Calculated properties

| Crystal | Space group | Functional | Mean atomic volume [A^3/atom] |
|---|---|---|---|
| PtSeI | P-1 | rev-vdW-DF2 | 26 |
| lanthanum niobium oxide (LaNb$_2$O$_6$) | Pmma | r2SCAN meta-GGA | 14 |
| K2Ti3Se6 | P-31m | GGA-PBE | 26 |
| sodium lithium gold oxide (Na$_3$Li$_2$Au$_3$O$_4$) | P1 | r2SCAN meta-GGA | 16 |